## about 5 Å of melt-quenched TiN sandwiched between fcc Cu(111) contacts, lowest-energy of 3 small samples, listed bottom to top, close-packed rows parallel, both leads aligned
r2SCAN results
remark: a learned potential made the glass; the film has reacted with the leads
areal Bader charge density of the bottom Cu: -2.7 e/nm²
net sheet charge density of the TiN (Bader partitioning): 2.5 e/nm²
Q_Bader/A of the upper Cu: 0.2 e/nm²

## bare W(110) surface, MoOCl4 adsorbed on a full inhibitor layer of trimethoxy(propyl)silane (bound by Si(nPr)(OMe)3 → SiC5H13O2* + CH2O* + ½ H2; 2.0 per nm²), less one molecule per cell,, A = 1.48 nm² per cell
r2SCAN+rVV10 results
remark: the reference layer relaxed to a lower form
shortest adsorbate–surface O–W distance (O of the adsorbate, W of the surface): 2.02 angstrom
shortest adsorbate–surface Mo–W distance (Mo of the adsorbate, W of the surface): 2.55 angstrom
height of the precursor Mo atom above the topmost heavy atom of the undisturbed layer: -3.0 angstrom
Q_Bader(adsorbate): -2.42 e

## hydroxylated monoclinic HfO2(001), with 7.6 bridging OH per nm², after replacing 3.8 OH per nm² by Br, 1.05 nm² cell
r2SCAN+rVV10 results
mean atoms-in-molecules (AIM) charge by Bader partitioning for added Br with Hf coordination number 1: -0.67 e
mean Br-Hf bond length for added Br bonded to 1 Hf: 2.697 angstrom

## the gas-phase ligand exchange MoO2Cl2 + AlH3 → MoH(O)2Cl + AlH2Cl
transition-state theory with Eckart tunneling on ωB97M-V//ωB97X-D3(BJ) results
remark: not checked against measurements; in ωB97M-V at 300 °C it's limited by collisions, so only an upper bound; overstated, as the saddle lies below the reactants
common logarithm of the limiting high-pressure reaction probability per collision at 100 °C: 0.0
common logarithm of the limiting high-pressure reaction probability per collision at 200 °C: 0.0
common logarithm of the limiting high-pressure reaction probability per collision at 300 °C: -0.1
common logarithm of the limiting high-pressure reaction probability per collision at 400 °C: -0.3

## intermediate in the aqueous oxidation of the Si-Ge bond of Si(OH)3-GeH3 (a cluster model of SiGe) by HO2⁻, 3 further explicit waters, etchant at 1 mol/L, multistep oxidation; at this point: adduct
ωB97M-V/SMD//B3LYP-D4 results
Wiberg bond index (WBI) for the Si-Ge bond to the departing group: 0.79
IAO net charge q(Si) of the central atom: 1.57 e
q_IAO(leaving Ge): 0.09 e

## wurtzite GaN (P63mc), interstitial Au, net spin 0 μB at charge +1 and 1 μB at charge 0, in a metastable form at charge +1
DD-r2SCAN results
(0/+) CTL above the VBM: 3.14 eV
(0/+) CTL below the CBM: 0.55 eV

## bare C54-TiSi2(001), reaction Ru(tmm)(CO)3 → Ru(CO)3* + tmm* (Ru(tmm)(CO)3 = tricarbonyl(trimethylenemethane)ruthenium) at a full inhibitor layer of aniline (bound by aniline → C6H6N* + H*; 4.5 per nm²), 1.57 nm² cell
rev-vdW-DF2//r2SCAN+rVV10 results
remark: not checked against measurements; from a constrained structure, not a true saddle; the inhibitors move aside, over an unknown barrier; the slab has a lower form
E_TS relative to the separated reactants: 3.63 eV
activation energy E_a referenced to the adsorbed state: 3.97 eV
change in transition-state energy due to the inhibitor (inhibited − uninhibited, most favorable site on each): 6.08 eV

## cubic copper (Fm-3m, #225), freestanding 1.79 nm thick membrane with (100) surface orientation, made, 10-atomic-layer film with current flowing along [001] at 300 K
r2SCAN results
remark: not checked against measurements
ballistic conductance normalised to width: 24.9 G₀/nm
conductance per unit cross-section in the ballistic limit: 1.08 ×10¹⁵ S/m²
bulk-normalized ballistic conductance per area: 0.976
(σ/τ)/(σ/τ)_bulk at equal constant τ: 0.941

## substitutional As on the Si site 3.1 Å below the Ni-terminated δ-Ni2Si(100) surface, lattice parameters b < a < c
rev-vdW-DF2 results
remark: run without spin, though it may be magnetic
As z-coordinate relative to the top atoms of the clean slab (positive towards vacuum): -3.04 angstrom
As off-centering distance: 0.04 angstrom
nearest-neighbor As–Ni distance: 2.34 angstrom
atoms-in-molecules (AIM) charge of arsenic: -0.05 e
maximum host-atom displacement: 0.14 angstrom

## amorphous Al2O3 with 7.2 OH per nm², reaction O-H* + SnCl4 → O-SnCl3* + HCl, 1.11 nm² cell
r2SCAN+rVV10 results
remark: one patch of a glass that a learned potential made; other bonds change too; the slab has a lower form
length of the new Sn-O bond in the product: 2.05 angstrom

## gas-phase dissociative ionization e⁻ + P(OMe)3 → P(OMe)2 + OCH3⁺ (rearranged) + 2 e⁻
r2SCAN-D4//ωB97X-D3(BJ) results
remark: not checked against measurements
minimum energy thermochemically required for the reaction at 0 K: 11.10 eV

## amorphous indium gallium oxide with an atomic In:Ga ratio of 2:1, O atom (bonded to 2 In and 1 Ga; 3.59 Å from the defect) at interstitial H (charge -1; as H on metal; nearest metals In at 1.9 Å, In at 1.9 Å, Ga at 2.5 Å, Ga at 2.6 Å and In at 3.2 Å)
r2SCAN results
remark: such values missed their lab check; a learned potential made the glass; usually not the lowest form at this charge; includes a lasting rearrangement of the glass
¹⁷O QCC (C_Q): 4.49 MHz
η_Q: 0.29